{"formula": "single gas-phase pair of neutral Lu and Tl atoms", "case": "lowest-energy spin-unrestricted solution found", "xc": "scalar-relativistic r2SCAN", "expectation value of S² (0.45 Å apart)": 2.03, "expectation value of S² (0.5 Å apart)": 2.01, "expectation value of S² (0.6 Å apart)": 2.01, "expectation value of S² (0.7 Å apart)": 0.00, "expectation value of S² (0.8 Å apart)": 2.01, "expectation value of S² (0.9 Å apart)": 2.01}
{"formula": "single gas-phase pair of neutral Ni and In atoms", "case": "lowest-energy spin-unrestricted solution found", "xc": "scalar-relativistic r2SCAN", "expectation value of S² (2.2 Å apart)": 0.78}
{"formula": "single gas-phase pair of neutral Ni and Hg atoms", "case": "lowest-energy spin-unrestricted solution found", "xc": "scalar-relativistic r2SCAN", "expectation value of S² (0.35 Å apart)": 2.01, "expectation value of S² (0.4 Å apart)": 2.01, "expectation value of S² (0.45 Å apart)": 0.00, "expectation value of S² (0.5 Å apart)": 0.00, "expectation value of S² (0.6 Å apart)": 0.00, "expectation value of S² (0.7 Å apart)": 0.00}
{"formula": "single gas-phase pair of neutral Be and P atoms", "case": "lowest-energy spin-unrestricted solution found", "xc": "scalar-relativistic r2SCAN", "expectation value of S² (0.07 Å apart)": 0.75, "expectation value of S² (0.1 Å apart)": 0.75, "expectation value of S² (0.125 Å apart)": 0.75, "expectation value of S² (0.15 Å apart)": 0.75, "expectation value of S² (0.2 Å apart)": 0.75, "expectation value of S² (0.25 Å apart)": 0.75}
{"formula": "single gas-phase pair of neutral N and Ge atoms", "case": "lowest-energy spin-unrestricted solution found", "xc": "scalar-relativistic r2SCAN", "expectation value of S² (0.9 Å apart)": 0.75, "expectation value of S² (1 Å apart)": 0.76, "expectation value of S² (1.1 Å apart)": 0.76, "expectation value of S² (1.2 Å apart)": 0.76, "expectation value of S² (1.3 Å apart)": 0.76, "expectation value of S² (1.4 Å apart)": 0.76}
{"formula": "single gas-phase pair of neutral B and Sr atoms", "case": "lowest-energy spin-unrestricted solution found", "xc": "scalar-relativistic r2SCAN", "expectation value of S² (1.5 Å apart)": 0.77, "expectation value of S² (1.6 Å apart)": 0.77, "expectation value of S² (1.8 Å apart)": 3.76, "expectation value of S² (2 Å apart)": 3.76, "expectation value of S² (2.2 Å apart)": 3.76}
{"formula": "an isolated pair of neutral Fe and Se atoms", "case": "lowest electronic state found, spin-unrestricted", "xc": "scalar-relativistic r2SCAN", "expectation value of S² (0.25 Å apart)": 2.00, "expectation value of S² (0.3 Å apart)": 2.00, "expectation value of S² (0.35 Å apart)": 2.01, "expectation value of S² (0.4 Å apart)": 2.00, "expectation value of S² (0.45 Å apart)": 2.01, "expectation value of S² (0.5 Å apart)": 2.03}
{"formula": "single gas-phase pair of neutral Ba and Re atoms", "case": "lowest-energy spin-unrestricted solution found", "xc": "scalar-relativistic r2SCAN", "expectation value of S² (0.9 Å apart)": 0.75, "expectation value of S² (1 Å apart)": 0.75, "expectation value of S² (1.1 Å apart)": 0.75, "expectation value of S² (1.2 Å apart)": 0.75, "expectation value of S² (1.3 Å apart)": 0.75, "expectation value of S² (1.4 Å apart)": 0.76}
{"formula": "single gas-phase pair of neutral Fe and Xe atoms", "case": "lowest-energy spin-unrestricted solution found", "xc": "scalar-relativistic r2SCAN", "expectation value of S² (1.3 Å apart)": 2.01, "expectation value of S² (1.4 Å apart)": 2.01, "expectation value of S² (1.5 Å apart)": 2.01, "expectation value of S² (1.6 Å apart)": 2.01, "expectation value of S² (1.8 Å apart)": 2.03, "expectation value of S² (2 Å apart)": 6.02}
{"formula": "single gas-phase pair of neutral Ca and Sc atoms", "case": "lowest-energy spin-unrestricted solution found", "xc": "scalar-relativistic r2SCAN", "expectation value of S² (1.1 Å apart)": 3.76, "expectation value of S² (1.2 Å apart)": 3.76, "expectation value of S² (1.3 Å apart)": 3.76, "expectation value of S² (1.4 Å apart)": 3.76, "expectation value of S² (1.5 Å apart)": 3.76, "expectation value of S² (1.6 Å apart)": 3.76}
{"formula": "single gas-phase pair of neutral Ge and As atoms", "case": "lowest-energy spin-unrestricted solution found", "xc": "scalar-relativistic r2SCAN", "expectation value of S² (1.2 Å apart)": 0.75, "expectation value of S² (1.3 Å apart)": 0.75, "expectation value of S² (1.4 Å apart)": 0.76, "expectation value of S² (1.5 Å apart)": 0.76, "expectation value of S² (1.6 Å apart)": 0.76, "expectation value of S² (1.8 Å apart)": 0.76}
{"formula": "an isolated pair of neutral He and Mn atoms", "case": "lowest electronic state found, spin-unrestricted", "xc": "scalar-relativistic r2SCAN", "expectation value of S² (0.25 Å apart)": 3.75, "expectation value of S² (0.3 Å apart)": 3.75, "expectation value of S² (0.35 Å apart)": 1.44, "expectation value of S² (0.4 Å apart)": 1.30, "expectation value of S² (0.45 Å apart)": 1.14, "expectation value of S² (0.5 Å apart)": 1.01}